DFT-LDA predicts that cubic double perovskite barium yttrium niobate (remark: doubtful) has a hole conductivity effective mass (directional harmonic mean) of 1.378 m0.
HSE gives Mg2SnSe4 in I-42m, #121 a computed bandgap energy of 2.78 eV.
HSE06+D3(BJ) gives HfV2SnS8 in P2/m (no spin) a computed bandgap energy of 0.00 eV.
rev-vdW-DF2 gives LuGaAl2O6 in P4/mmm, #123 a cell volume per atom of 9.9 Å3/atom.